DFT results

Formula, Space group, System, Functional, Remark, Lattice contribution to the c-axis thermal conductivity at room temperature [W/(m·K)], experiment
rhombohedral HgCdSSe, "R3m, No. 160", -, PBEsol, doubtful: two programs disagree under PBEsol, 1.998, -
rhombohedral titanium platinum nickel germanide Ti₄Pt₃NiGe₄, "R3m, No. 160", -, r²SCAN, doubtful, 10.56, -
tetragonal lanthanum oxide iodide (LaOI), "P4/nmm, No. 129", -, r2SCAN+D3(BJ), doubtful: two programs disagree under rev-vdW-DF2, 1.128, -
CuAu-ordered copper indium selenide, -, -, PBEsol, doubtful, 7.742, CuInSe2 (I-42d): thermal conductivity = 0.086 W/(cm K) (273 K)
trigonal Ga₅AlPAs₅, "P3m1, No. 156", -, r²SCAN, doubtful, 24.88, -
rhombohedral Hg₄S₃Se, "R3m, No. 160", -, PBEsol, "doubtful; metallic, and in good metals electrons carry most of the heat; the lattice part leaves out scattering by electrons, so may be too high", 0.829, -
rhombohedral Cd₅S₃SeTe, "R3m, No. 160", -, r²SCAN, doubtful, 2.543, -
AlBN2, R3m, at 6 GPa, PBEsol, doubtful, 54.24, -
rhombohedral mercury cadmium selenide HgCd₄Se₅, "R3m, No. 160", -, r²SCAN, doubtful: two programs disagree under PBEsol, 1.324, -
trigonal magnesium zinc arsenide Mg₂ZnAs₂, "P3m1, No. 156", -, r²SCAN, doubtful: two programs disagree under PBEsol, 1.246, -
trigonal AlB₂N₃, "P3m1, No. 156", -, PBEsol, doubtful: two programs disagree under PBEsol, 92.05, -
r-BN, R3m, at 1.5 GPa, r2SCAN+rVV10, doubtful: two programs disagree under rev-vdW-DF2, 14.73, "BN (hexagonal, P63/mmc) at ambient pressure: thermal conductivity = 1.7 W/(m K) (polycrystal, along c, 298 K, pyrolytic BN, textured)"
trigonal magnesium mercury zinc selenide MgHgZn₂Se₄, "P3m1, No. 156", -, PBEsol, doubtful, 1.149, -
Zn2SiO4, I-42m, at 12 GPa, r²SCAN, doubtful: two programs disagree under PBEsol, 14.24, -
CuAu-ordered AlGaN2, P-4m2, -, PBEsol, doubtful, 105.0, -
rhombohedral scandium zinc gallium oxide ScZn₃GaO₆, "R3m, No. 160", -, r²SCAN, doubtful, 9.248, -
rhombohedral Ga₃In₂As₄Sb, "R3m, No. 160", -, PBEsol, doubtful, 3.358, -
rhombohedral indium sesquioxide (In₂O₃), "R3m, No. 160", -, PBEsol, doubtful, 5.255, "In2O3 (Ia-3): thermal conductivity = 10 W/(m K) (ceramic, 298 K, approximate value)"
Mg2Zn4S3Te3, P3m1, -, r²SCAN, doubtful, 3.298, -
tetragonal cesium magnesium phosphide CsMgP, "P4/nmm, No. 129", -, PBEsol, doubtful: two programs disagree under PBEsol, 1.010, -
chalcopyrite CGSe, "I4̄2d, No. 122", -, r²SCAN, doubtful: two programs disagree under PBEsol, 9.353, -
tetragonal MgPb₂S₂Se, "I4/mmm, No. 139", under an applied pressure of 2 GPa, PBEsol, doubtful, 1.972, -
tetragonal KLi₂BN₂, "I4/mmm, No. 139", -, r²SCAN, doubtful: two programs disagree under PBEsol, 3.933, -
rhombohedral tin germanide Sn₂Ge₃, "R3̄m, No. 166", -, r²SCAN, doubtful, 7.921, -